Computed values

Compound & Space group & Case & Theory & Remark & Result \\
\hline
D019 WCo$_{3}$ & P6$_{3}$/mmc & Ti$_{\mathrm{W}}$ defect, substitution level 1/6 & MS-PBEl & - & density of states within about 0.4 eV of the Fermi level 0.584 states/eV per atom; spin polarisation near the Fermi level 1.50 %; net spin moment of the cell 7.934 μB; largest spin moment on one atom 0.610 μB \\
Y3IrPdAgIn3 & P3 & - & PBEsol & - & density of states within about 0.4 eV of the Fermi level 0.560 states/eV per atom \\
Mo3VTe8 & Imm2 & neutral Mo vacancy (site 2 of 2), 24-atom cell & r2SCAN+rVV10 & - & density of states within about 0.4 eV of the Fermi level 0.427 states/eV per atom; spin polarisation near the Fermi level 23.71 %; net spin moment of the cell 2.623 μB; largest spin moment on one atom 1.279 μB \\
Zr4InN3 & P63/mmc & - & r2SCAN & - & density of states within about 0.4 eV of the Fermi level 0.272 states/eV per atom \\
Pt3TeSSe4 & P3 & neutral Pt-on-Se antisite (site 2 of 2), 27-atom cell & rMS-RPBEl & - & density of states within about 0.4 eV of the Fermi level 0.232 states/eV per atom \\
tetragonal Sc$_{2}$Rh$_{4}$TlAl & P4/mmm & - & PBEsol & - & density of states within about 0.4 eV of the Fermi level 0.283 states/eV per atom \\
hexagonal V$_{5}$Cr & P6$_{3}$/mmc & v$_{\mathrm{V}}^{0}$ defect (12-fold site), supercell size: 36 atoms & r2SCAN & - & density of states within about 0.4 eV of the Fermi level 0.794 states/eV per atom \\
hexagonal YCuAl & P-62m & - & PBEsol & - & density of states within about 0.4 eV of the Fermi level 0.550 states/eV per atom \\
Zr6BI12 & R-3 & neutral Zr-on-I antisite (3-fold site), 38-atom cell & HSE06 & - & density of states within about 0.4 eV of the Fermi level 0.173 states/eV per atom \\
ZrPtGe & Pnma & - & MS-PBEl & doubtful: the average over energy may be far from the value at the Fermi level itself, and can even change the other way & density of states within about 0.4 eV of the Fermi level 0.271 states/eV per atom \\
tetragonal YCu$_{2}$O$_{4}$ & I4$_{1}$/a & - & PBEsol+SOC & - & density of states within about 0.4 eV of the Fermi level 0.395 states/eV per atom; largest spin moment on one atom 0.228 μB; largest orbital moment on one atom, in size 0.009 μB \\
cubic Bi$_{2}$Pd & Fm-3m & Mg$_{\mathrm{Bi}}$ defect, substitution level 1/16 & HSE06 & - & density of states within about 0.4 eV of the Fermi level 0.353 states/eV per atom \\
monoclinic Ba$_{4}$LaRu$_{3}$O$_{12}$ & C2/m & Fe$_{\mathrm{Ru}}$ defect (site 1 of 2), substitution level 1/6 & r2SCAN & doubtful & density of states within about 0.4 eV of the Fermi level 0.225 states/eV per atom; spin polarisation near the Fermi level -48.98 %; net spin moment of the cell 11.95 μB; largest spin moment on one atom 1.621 μB \\
Pd3Se2 & R3 & S substituting for Se, 1 in 14 & r2SCAN & - & density of states within about 0.4 eV of the Fermi level 0.380 states/eV per atom \\
monoclinic ordered Zr$_{0.625}$Ti$_{0.375}$N & P2/m & H$_{\mathrm{i}}^{0}$ defect, supercell size: 32 atoms & LDA & - & density of states within about 0.4 eV of the Fermi level 0.369 states/eV per atom \\
YFeIn5 & P4/mmm & neutral B interstitial, 28-atom cell & PBEsol & - & density of states within about 0.4 eV of the Fermi level 0.466 states/eV per atom; spin polarisation near the Fermi level -5.99 %; net spin moment of the cell 0.211 μB; largest spin moment on one atom 1.690 μB \\
monoclinic Pd$_{7}$Sn$_{4}$Pb$_{4}$ & Pm & - & r2SCAN & - & density of states within about 0.4 eV of the Fermi level 0.412 states/eV per atom; energy of mixing from Pd7Sn8 and Pd7Pb8 in the P2/m structure 15.75 meV/atom \\
monoclinic Ag$_{3}$BiTe$_{4}$ & C2/m & - & PBEsol & - & density of states within about 0.4 eV of the Fermi level 0.419 states/eV per atom \\
NiAs-type CoSb & - & Sn$_{\mathrm{Sb}}$ defect, substitution level 1/16 & HSE06 & - & density of states within about 0.4 eV of the Fermi level 0.459 states/eV per atom \\
rhombohedral FeCo$_{2}$ & R3m & V$_{\mathrm{Co}}^{0}$ defect (6-fold site), supercell size: 24 atoms & r2SCAN & - & density of states within about 0.4 eV of the Fermi level 0.738 states/eV per atom; spin polarisation near the Fermi level -65.97 %; net spin moment of the cell 49.45 μB; largest spin moment on one atom 3.064 μB \\
cubic SnPtGe & F-43m & V$_{\mathrm{Ge}}^{0}$ defect, supercell size: 24 atoms & MS-B86bl & - & density of states within about 0.4 eV of the Fermi level 0.347 states/eV per atom \\
tetragonal Mg$_{2}$Ge & P4/nmm & Al$_{\mathrm{Mg}}$ defect (12-fold site), substitution level 1/16 & LDA & - & density of states within about 0.4 eV of the Fermi level 0.266 states/eV per atom \\
LaY2ScIn4 & R-3m & neutral Sc vacancy, 32-atom cell & r2SCAN & - & density of states within about 0.4 eV of the Fermi level 0.623 states/eV per atom \\
monoclinic Pt$_{4}$PdNi$_{3}$Ge$_{8}$ & Cm & Cu$_{\mathrm{Ni}}$ defect (site 3 of 3), substitution level 1/6 & vdW-DF-cx & - & density of states within about 0.4 eV of the Fermi level 0.317 states/eV per atom \\